At the BLYP level, tantalum carbide (Ta5C6) (space group Cmmm) (remark: doubtful: the cells may differ in a second way, such as a distortion that only some of them made, so their differences needn't come from the stated change) shows an average DOS within approximately ±0.4 eV of the Fermi level of 0.178 states/eV per atom.

At the r2SCAN level, La2Hf2O5Se2 (space group I4/mmm) shows a strong-absorption onset (α = 10 μm⁻¹) of 3.825 eV, a reflectivity at 589 nm of 17.60 %, an index of refraction at 589 nm of 2.446, an absorption index k at 589 nm of 0.000, an index of refraction at 193 nm of 2.471 and an absorption index k at 193 nm of 1.528.

At the PBEsol level, HfMnSb (space group P4/nmm) shows an average DOS within approximately ±0.2 eV of the Fermi level of 0.630 states/eV per atom.

At the optPBE-vdW level, Mo3PtS7Te (space group Pm) shows a volume per atom of 21 Å3/atom.

According to r²SCANh, HgAlBSnO6 (space group R3) has a theoretical band gap E_g of 2.7 eV.

At the HSE06 level, Ca3MgS4 (space group Cmmm) shows a theoretical smallest valence-to-conduction band gap at the same k-point of 3.584 eV and a median optical transition energy of 7.729 eV.

At the MS-B86bl level, Na2ZrF6 (space group P-31m) shows a formation energy from the elements of -3.3 eV/atom.

At the r2SCAN level, the La-Au-Pb compound LaAu4Pb3 (space group P4/mmm) shows a formation energy from the elements of -0.3 eV/atom.

At the WC level, manganese ruthenium gold antimonide (Mn2RuAuSb2) (space group P-4m2) shows a net magnetization of 1.2 μB/atom.

According to r2SCAN, Hg3S2Se (space group P-4m2) (P-4m2-ordered, unlike-pair fraction 22%) has an a-axis lattice constant of 4.263 angstrom, a c-axis length of 18.04 angstrom, a volumetric mass density of 7.548 g/cm3 and a mean nearest-neighbor separation of 2.601 angstrom.

At the PBEsol level, Ti6CSb (space group R-3) shows a volume per atom of 16 Å3/atom.

According to r2SCAN, BeHgZn2Se4 (space group R3m) has a volume per atom of 23 Å3/atom.

At the BEEF-vdW level, the Cd-Ga compound CdGa3 (space group Cmmm) shows an average DOS within approximately ±0.2 eV of the Fermi level of 0.404 states/eV per atom.

According to BEEF-vdW, platinum niobium sulfide (PtNb2S6) (space group P-1) (P-1-ordered) (remark: doubtful: it includes the strain energy of another functional's geometry) has an energy relative to the C2/m ordering of -0.105 meV/atom.

According to HSE06, PdCo2Sn4 (space group C2/m) (+1.6% biaxial strain in the (100) plane, other dimensions held) has an average DOS within approximately ±0.2 eV of the Fermi level of 0.381 states/eV per atom.

At the PBEsol level, the Pt-Ni-Al compound PtNi4Al5 (space group P4/m) shows an average DOS within approximately ±0.2 eV of the Fermi level of 0.389 states/eV per atom.

According to HSE06, the Sr-Pd-Al compound Sr2PdAl (space group R3m) has a volume per atom of 35 Å3/atom.

According to r2SCAN, the Mn-Cr-Ga compound Mn2CrGa3 (space group P4/mmm) (remark: not the ground state) has a theoretical band gap E_g of 0.0 eV.

At the PET-OMat-S (machine-learned potential) level, yttrium aluminum nitride (YAl3N4) (space group R3m) (remark: doubtful: the cell is unstable against strain in DFT) shows a stiffness matrix element C11 of 264.8 GPa, a stiffness matrix element C12 of 103.0 GPa, a stiffness matrix element C13 of 71.83 GPa, a stiffness matrix element C33 of 358.6 GPa and a stiffness matrix element C44 of -34.38 GPa.

At the LAK level, titanium platinum nickel silicide (Ti2PtNiSi2) (space group R3m) (uniaxial strain ε = +1.2% along [11-20]) shows a theoretical band gap E_g of 1.1 eV.

At the PBEsol+SOC level, cobalt iridium nitride (Co3IrN) (space group Pm-3m) shows an average DOS within approximately ±0.2 eV of the Fermi level of 1.311 states/eV per atom, a maximum spin magnetic moment on a single atom of 1.337 Bohr magnetons and a maximum on-site orbital magnetic moment (absolute value) of 0.091 Bohr magnetons.

At the HSE06 level, the Ta-Rh-Co compound TaRhCo4 (space group F-43m) (remark: doubtful) shows a volume per atom of 13 Å3/atom.

At the r2SCAN level, titanium iridium rhodium arsenide (Ti4IrRh3As4) (space group P-43m) shows a volumetric mass density of 8.138 g/cm3, a mean nearest-neighbor separation of 2.540 angstrom, an a-axis lattice constant of 5.872 angstrom and an average Ti-site bond length (4 nearest neighbors) of 2.543 angstrom.

According to PBEsol, the Fe-Ga-Al compound Fe5GaAl2 (space group P4/mmm) has a volumetric mass density of 7.464 g/cm3, a mean nearest-neighbor separation of 2.440 angstrom, an a-axis lattice constant of 5.638 angstrom and a c-axis length of 5.641 angstrom.

At the PET-MAD-S 1.6 (machine-learned potential) level, the Ti-Ir compound TiIr2 (space group Fd-3m) shows a bulk modulus B_0 of 260 GPa.

At the rVV10 level, C6H4ClNO (space group P21) (+2% biaxial strain in the (100) plane) shows a volume per atom of 12 Å3/atom.

At the PET-OMat-S (machine-learned potential) level, Ba2Pd6GaAs (space group R-3m) shows a lowest optical phonon frequency at Γ (imaginary shown as negative) of 41.62 cm-1.

According to r2SCAN, CsRbRuCl4Br2 (space group I-4m2) has a formation energy from the elements of -1.5 eV/atom.

According to HSE06, the Fe-Pd-Pt-Ni compound FePd2PtNi4 (space group Pmmm) (lattice fixed to that of FeCo2PtNi4) has a theoretical band gap E_g of 0.0 eV.

At the OFR2 level, the Zn-Cu-Al compound ZnCu2Al3 (space group P4/mmm) shows an average DOS within approximately ±0.2 eV of the Fermi level of 0.275 states/eV per atom.

At the r²SCAN50 level, Ga2Al2NAs3 (space group P-4m2) shows a theoretical band gap E_g of 3.5 eV.

At the MACE-MPA-0 (machine-learned potential) level, Pd2AuAgSn4 (space group P-3m1) shows a stiffness matrix element C44 of 26.90 GPa, a ν_H of 0.383, an isotropic aggregate V_P of 3.248 km s⁻¹, a transverse elastic wave velocity in the polycrystal of 1.413 km s⁻¹ and an elastic Debye temperature θ_D of 168.9 K.